First-principles data

Compound & System & Theory & Remark & Reaction barrier referenced to the separately adsorbed reactants [eV] \\
\hline
elementary step Ti(NH)F* + H* → Ti(NH)* + HF* on N/Ti-terminated TiN(100) & - & optB88-vdW//rev-vdW-DF2 & the same calculation in rev-vdW-DF2 missed its lab check; freeing the products takes more than this barrier; a reactant or product has no intact minimum & 2.43 \\
step in which adsorbed CH3C(C)CHC(CH)CH3 and adsorbed O react to give adsorbed CH3C(C)CHC(C)CH3 and adsorbed OH on Ru(0001) & - & RPBE//rev-vdW-DF2 & - & 1.39 \\
elementary step H2O* + I* → HI* + OH* on Al/Co-terminated CoAl(110) & - & r²SCAN+rVV10//rev-vdW-DF2 & the same calculation in rev-vdW-DF2 missed its lab check; the slab's lower magnetic state isn't used & 1.40 \\
the reaction Mo((CH3)3CN)2Cl2* + Si(CH3)3* → Mo((CH3)3CN)2Cl* + SiCl(CH3)3* on Mo(110) & - & rev-vdW-DF2 & this method missed its lab check & 1.98 \\
the reaction Rh(Me-amd)* + H* → Rh* + HMe-amd* on Al/Rh-terminated RhAl(110) & HMe-amd: N,N'-dimethylacetamidine, Me-amd: N,N'-dimethylacetamidinate & optB88-vdW//rev-vdW-DF2 & the same calculation in rev-vdW-DF2 missed its lab check; the saddle is only one stage's, and another may be higher; a lower path, on which other bonds change too, may exist; DFT didn't follow the whole path & 1.36 \\
elementary step *Si2H6 + *Cl → *SiH3SiH2 + *HCl on the Si-terminated (011) surface of PtSi (b < a < c setting) & - & rev-vdW-DF2 & this method missed its lab check; only an estimate, as no saddle converged & 0.71 \\
reaction AlH2* + CuCl* → AlH2Cl* + Cu* on Cu(111) & - & optB88-vdW//rev-vdW-DF2 & the same calculation in rev-vdW-DF2 missed its lab check; the saddle is only one stage's, and another may be higher; a lower minimum lies just before the saddle; DFT didn't follow the whole path; the top lies below the separated reactants or products & -0.11 \\
reaction ScI3* + AlH2* → AlH2I* + ScI2* on the Al/Sc-terminated Al3Sc(111) surface & - & optB88-vdW//rev-vdW-DF2 & the same calculation in rev-vdW-DF2 missed its lab check & 1.34 \\
reaction Ta(N(CH3)2)(NH)* + H* → Ta(NH)* + HN(CH3)2* on N-terminated ε-TaN(10-11) & - & r²SCAN+rVV10//rev-vdW-DF2 & the same calculation in rev-vdW-DF2 missed its lab check; the saddle is only one stage's, and another may be higher; DFT didn't follow the whole path & 2.26 \\
MoO(OH)* + H* -> MoO* + H2O* step on the Si-terminated tetragonal MoSi2(112) slab & - & optB88-vdW//rev-vdW-DF2 & the same calculation in rev-vdW-DF2 missed its lab check; the saddle is only one stage's, and another may be higher; DFT didn't follow the whole path & 1.62 \\
the reaction TaBr5* + AlI3* → AlBrI3* + TaBr4* on Al-terminated Al3Ta(110) & - & optB88-vdW//rev-vdW-DF2 & the same calculation in rev-vdW-DF2 missed its lab check; further bonds break past the saddle & 0.68 \\
the reaction W((CH3)3CN)2(N(CH3)2)2* + O* → W((CH3)3CN)2(CH3NCH2)(N(CH3)2)* + OH* on W(110) & - & rev-vdW-DF2 & this method missed its lab check & 1.63 \\
reaction Mo(N(CH3)2)(NH)* + H* → Mo(NH)* + HN(CH3)2* on Mo/N-terminated β-Mo2N(001) & - & r²SCAN+rVV10//rev-vdW-DF2 & the same calculation in rev-vdW-DF2 missed its lab check; the saddle is only one stage's, and another may be higher; a much lower path may exist; DFT didn't follow the whole path & 2.12 \\
reaction H2O* + O* → 2 OH* on Al-terminated θ-CuAl2(001) & - & r²SCAN+rVV10//rev-vdW-DF2 & the same calculation in rev-vdW-DF2 missed its lab check; the top lies below the separated reactants or products & -0.03 \\
NH3* + I* → NH2* + HI* on Si-terminated NbSi2(10-12) & - & optB88-vdW//rev-vdW-DF2 & the same calculation in rev-vdW-DF2 missed its lab check & 1.38 \\
conversion of adsorbed AlH(CH3)2F and adsorbed RuF4 into adsorbed Al(CH3)2F and adsorbed RuHF4 on Al-terminated RuAl(100) & - & rev-vdW-DF2 & this method missed its lab check; the barrier may be too low, as DFT didn't follow the whole path; a much lower path may exist & 1.48 \\
the reaction Co(iPr-amd)2* + H* → Co(iPr-amd)* + HiPr-amd* on Si-terminated CoSi2(111) & HiPr-amd: N,N'-diisopropylacetamidine, iPr-amd: N,N'-diisopropylacetamidinate & RPBE//rev-vdW-DF2 & the path may rise further; the barrier may be far too high, as the path may not begin at the reactant's lowest pose; only an estimate, as no saddle converged & 0.73 \\
reaction AlCl* + H* → Al* + HCl* on Al/Ni-terminated NiAl(110) & - & RPBE//rev-vdW-DF2 & - & 2.24 \\
the reaction cyclo[C(CH2)CHCHCHCH]* + O* → cyclo[C(CH)CHCHCHCH]* + OH* on Rh(211) & - & rev-vdW-DF2 & this method missed its lab check & 1.22 \\
the reaction TiCl4* + AlCl3* → AlCl4* + TiCl3* on Al-terminated γ-TiAl(110) & - & optB88-vdW//rev-vdW-DF2 & the same calculation in rev-vdW-DF2 missed its lab check; close to its periodic image, so may depend on the cell's size & 0.95 \\
reaction Ir(CH2CHCHCH2)(Cp)* + O* → Ir(Cp)* + CH2CHCHCH2O* on Ir(211) & - & RPBE//rev-vdW-DF2 & the barrier may be far too high, as the path may not begin at the reactant's lowest pose; only an estimate, as no saddle converged & 1.86 \\
step in which adsorbed CH2NC and adsorbed O react to give adsorbed CHNC and adsorbed OH on Co(0001) & - & RPBE//rev-vdW-DF2 & - & 1.49 \\
the reaction Ni(Cp)* + O* → Ni(cyclo[CCHCHCHCH])* + OH* on Ni(111) & - & RPBE//rev-vdW-DF2 & - & 1.75 \\
the reaction NH2* + O* → NH* + OH* on Si-terminated NiSi2(111) & - & rev-vdW-DF2 & this method missed its lab check & 0.24 \\